Simulation summary

Al3InSb3As in R3m
functional: revPBE+D3(BJ)
remark: doubtful: it includes the strain energy of another functional's geometry
energy of mixing from In4Sb3As and Al4Sb3As in the P-43m structure: 7.345 meV/atom